Computed values

PET-MAD-S 1.6 (machine-learned potential) gives Ca2Ag2SeTeF2 in P4mm a Hill-averaged shear modulus G_H of 26.44 GPa, a polycrystalline Young's modulus (Hill) of 69.23 GPa, a stiffness matrix element C11 of 105.7 GPa, a stiffness matrix element C12 of 41.12 GPa, a stiffness matrix element C13 of 44.32 GPa and a stiffness matrix element C33 of 78.16 GPa.
DFT-r2SCAN gives ZnIn3AsTe4 in P1, No. 1 a hole conductivity effective mass (directional harmonic mean) of 0.231 mₑ.
CAM-B3LYP gives ordered Ba0.5Ca0.5F in R-3m, No. 166 (-0.8% strain applied along the [11-20] axis) a strain energy per atom of 0.431 meV/atom and a stress along the uniaxial loading direction (positive for tension) of -0.378 GPa.
DFT-PBEsol gives HfTiZrPd in P4mm, No. 99 a ΔE_f of -0.33 eV per atom.
MACE-MPA-0 (machine-learned potential) gives La4PdAg3 in P4/mmm, No. 123 (remark: without LO-TO splitting) a highest Γ-point phonon frequency of 93 cm-1.
DFT-r2SCAN predicts that TiPt2Se4Te2 in P-3m1, No. 164 has a net magnetic moment μ of 0.03 μ_B/atom.
HISS predicts that BaScSi in P4/nmm, No. 129 has a volume per atom of 29.0 Å^3/atom.
DFT-HSE06 predicts that W2MoRu in Fm-3m, No. 225 has a density of states within about 0.2 eV of the Fermi energy of 0.788 states/eV per atom, an average Fermi velocity of 4.864 10⁵ m/s, a Hill-averaged shear modulus G_H of 118.8 GPa, a polycrystalline Young's modulus (Hill) of 317.2 GPa, a stiffness matrix element C11 of 451.8 GPa and a stiffness matrix element C12 of 255.3 GPa.
DFT-PBEsol predicts that Y2PtAl in Amm2, No. 38 has a density of states within about 0.4 eV of the Fermi energy of 0.895 states/eV per atom.
r2SCAN+SOC predicts that Mg3PdGa2Al3 in P-62m, No. 189 has a density of states within about 0.2 eV of the Fermi energy of 0.337 states/eV per atom.
DFT-PBEsol predicts that YZrB4 in P6/mmm (1 + 1 superlattice) has an electrical resistivity at 300 K of 8.4 μΩ-cm.
PBEsol+DMFT gives NiAu3 in P4/mmm (-3% biaxial strain in the (001) plane) a largest screened d-shell local moment in the paramagnetic phase of 0.424 Bohr magnetons, a largest instantaneous d-shell moment m_inst of 1.020 Bohr magnetons and an effective mass enhancement of 2.145.
DFT-PBEsol gives Hf2TiRh in P4/mmm, No. 123 (remark: without LO-TO splitting) a highest Γ-point phonon frequency of 237 cm-1.
DFT-r2SCAN gives TiNbRu2 in P4/mmm, No. 123 (+3.6% shear, axes [100] and [001]) a lowest q = 0 optical phonon frequency ν_opt (minus sign if imaginary) of 110.8 cm-1.
DFT (LDA) gives ordered In0.5Al0.25Ga0.25Se in Cm, No. 8 a volume per atom of 24.9 Å^3/atom.
DFT-HSE06 gives SrPb2SnO in P4/mmm, No. 123 an aggregate shear-wave velocity V_S of 1.918 km s⁻¹ and a Debye temperature (elastic) of 215.5 K.